LiMn₄N₅ in I4/m
functional: DFT (r2SCAN)
formation energy from the elements: -0.60 eV/atom

Ti₂N₂IBr in Pmm2
functional: rev-vdW-DF2
formation energy from the elements: -1.37 eV/atom

Nd₂N₃ in I4̄3d
functional: r²SCAN+rVV10
formation energy from the elements: -1.14 eV/atom

LiMoF₆ in Fm3̄m
functional: DFT (PBE)
formation energy from the elements: -2.65 eV/atom

BaTeF₈ in I4̄
functional: DFT (r2SCAN)
formation energy from the elements: -2.66 eV/atom

Cs₂NaUBr₆ in Fm3̄m
functional: r²SCAN+rVV10
formation energy from the elements: -1.91 eV/atom

Na₅Ni₂Sn₅As₆ in P3m1
functional: DFT (r2SCAN)
formation energy from the elements: -0.36 eV/atom

Cs₄RbBr₅ in R3̄m
functional: HSEsol
formation energy from the elements: -1.92 eV/atom

Cs₂GeI₄Br₂ in Imm2
functional: r²SCAN+rVV10
formation energy from the elements: -1.05 eV/atom

Na₄WO₅ in I4
functional: DFT (PBE)
formation energy from the elements: -1.96 eV/atom

LiRh₃Pb₂ in P6/mmm
functional: DFT (r2SCAN)
formation energy from the elements: -0.05 eV/atom

Sr2CaUO6 in C2/m
functional: DFT (r2SCAN)
formation energy from the elements: -3.38 eV/atom

AlCl₂F in Immm
functional: r²SCAN+rVV10
formation energy from the elements: -2.52 eV/atom

ThPS in P4/nmm
functional: DFT (r2SCAN)
formation energy from the elements: -1.76 eV/atom

U4CoGa12 in Im-3m
functional: DFT (r2SCAN)
formation energy from the elements: -0.41 eV/atom

Cs₂ScAlS₄ in C2
functional: hybrid DFT (HSE06)
formation energy from the elements: -1.64 eV/atom

Zr₄Cd₂In in Cmmm
functional: DFT (r2SCAN)
formation energy from the elements: -0.21 eV/atom

NaLaGe2 in Cmcm
functional: DFT (PBE)
formation energy from the elements: -0.42 eV/atom

K₂ZnCoF₆ in P4/mmm
functional: r²SCAN+U
formation energy from the elements: -2.77 eV/atom

BeZrN₂ in Cmcm
functional: DFT (r2SCAN)
formation energy from the elements: -1.51 eV/atom

Mn₄CBr₄ in I4̄
functional: r²SCAN+rVV10
formation energy from the elements: -0.58 eV/atom

LaZrPN4 in P21/m
functional: DFT (r2SCAN)
formation energy from the elements: -1.45 eV/atom

cesium azide in R3̄m
functional: r²SCAN+rVV10
formation energy from the elements: -0.20 eV/atom
lab value: CsN3 (I4/mcm): formation enthalpy = -9.92 kJ/mol

TiCo₂Si₃ in P6/mmm
functional: DFT (r2SCAN)
formation energy from the elements: -0.37 eV/atom